First-principles data

regular Al-O bond near the a-Al2O3/a-SiO2 interface, 0.1 Å into the amorphous Al2O3 from interface 2, total charge 0, reaction: Al-O + H2 → Al-H + H-O | HSE06 (remark: one path at one site in one model; the bonds that change differ from those named; not checked against measurements) | ΔE = E_final − E_initial 0.69 eV
a regular As-As bond near the interface of Al2O3 on As-terminated In0.5Ga0.5As(001), 1.2 Å into the In0.5Ga0.5As from interface 2, the lower As-terminated (001) face of In0.5Ga0.5As against Al2O3, total charge 0, reaction: among the atoms of As-As + HF, a step that breaks As-H, As-As and Al-F and forms As-As, As-H, Al-O, Al-F, O-Al and Al-F | r²SCAN+rVV10 (remark: one path at one site in one model; not checked against measurements) | ΔE = E_final − E_initial -0.96 eV